First-principles data

compound  space group  functional  remark  energy of formation [eV per atom]
monoclinic BeCuInSe<sub>3</sub>  No. 8  r2SCAN meta-GGA  -  -0.65
tetragonal AuAlSiSe<sub>4</sub>  No. 82  HSE06 hybrid DFT  -  -0.56
Mg3ZnSe2Te2  R3m  PET-OMat-S (machine-learned potential)  -  -0.94
Ta2NbWSe6  R3  r2SCAN meta-GGA  doubtful: it relaxed to a cell whose proportions differ from the given one's by over 8%  -0.56
orthorhombic ScPdSi  No. 62  PET-OMAD-S (machine-learned potential)  -  -1.07
trigonal TiCrSe<sub>2</sub>  No. 162  BLYP  doubtful: it includes the strain energy of another functional's geometry  -0.61
orthorhombic Ca<sub>2</sub>ZrO<sub>4</sub>  No. 55  DFT-LDA  doubtful: it includes the strain energy of another functional's geometry  -3.65
trigonal Ga<sub>2</sub>AlN<sub>2</sub>Sb  No. 156  OFR2  -  -0.48
B6PAs3Sb2  P3m1  GAM  -  0.27
orthorhombic WNbSiN  No. 25  TM  doubtful: it includes the strain energy of another functional's geometry  -0.32
tetragonal ordered Cs<sub>0.5</sub>Rb<sub>0.5</sub>HCl<sub>2</sub>  No. 97  DFT (PBEsol)  -  -1.36
trigonal ordered Zr<sub>1.5</sub>Ti<sub>0.5</sub>BiP  No. 156  WC  doubtful: it includes the strain energy of another functional's geometry  -1.00
orthorhombic ordered In<sub>0.5</sub>Ga<sub>0.25</sub>Al<sub>0.25</sub>Sb  No. 38  r2SCAN meta-GGA  -  -0.23
rhombohedral ordered In<sub>0.2</sub>Al<sub>0.8</sub>As<sub>0.2</sub>Sb<sub>0.8</sub>  No. 160  r²SCAN+SOC  doubtful: it includes the strain energy of another functional's geometry  -0.30
rhombohedral Nb<sub>2</sub>Cr<sub>3</sub>Mo  No. 166  r2SCAN meta-GGA  -  0.16
monoclinic ordered Sn<sub>0.5</sub>Si<sub>0.5</sub>P  No. 8  r²SCAN+rVV10  -  -0.05
orthorhombic Ta<sub>5</sub>TiN<sub>6</sub>  No. 44  HSE06 hybrid DFT  doubtful: it includes the strain energy of another functional's geometry  -1.37
rhombohedral LiCu<sub>2</sub>Rh<sub>3</sub>S<sub>6</sub>  No. 148  r2SCAN meta-GGA  -  -0.59
RbTlS  R3m  DFT-LDA  doubtful: it includes the strain energy of another functional's geometry  -0.74
LaInO  P4/nmm  HSE06 hybrid DFT  -  -2.18
tetragonal Pb<sub>3</sub>SnTe<sub>4</sub>  No. 123  mBEEF  -  -0.37
monoclinic Rb<sub>2</sub>Cs<sub>2</sub>ThO<sub>4</sub>  No. 12  SevenNet-l3i5 (machine-learned potential)  -  -2.01
hexagonal Mg<sub>3</sub>La<sub>3</sub>Zn<sub>2</sub>Al  No. 189  AM05  -  -0.21
BeZnSi2Sb3P  P1  DFT (PBEsol)  -  0.00
trigonal TiRu<sub>2</sub>CN<sub>2</sub>  No. 164  DFT (PBEsol)  -  -0.14
orthorhombic ordered Zr<sub>0.5</sub>Ti<sub>0.5</sub>TaB<sub>2</sub>  No. 25  PET-MAD-S 1.6 (machine-learned potential)  -  -0.89
monoclinic ordered BiSbSe<sub>0.5</sub>S<sub>0.5</sub>Te<sub>2</sub>  No. 10  DFT-LDA  -  -0.23
rhombohedral Rb<sub>3</sub>RhF<sub>6</sub>  No. 148  r2SCAN meta-GGA  -  -2.61
orthorhombic Hf<sub>2</sub>N<sub>2</sub>Te  No. 71  WC  -  -1.69
orthorhombic Ti<sub>3</sub>WN<sub>2</sub>  No. 74  r2SCAN meta-GGA  -  -1.15
HfZrAg10  I4/mmm  DFT (PBEsol)  -  0.00
trigonal B<sub>4</sub>P<sub>2</sub>AsSb  No. 156  DFT (PBEsol)  -  -0.02